Calculated properties

| formula | symmetry | case | theory | largest atomic spin magnetic moment [Bohr magnetons] |
|---|---|---|---|---|
| TiNiLa2O6 (010) surface | P2_1/c | 11.1 Å film | WC | 1.537 |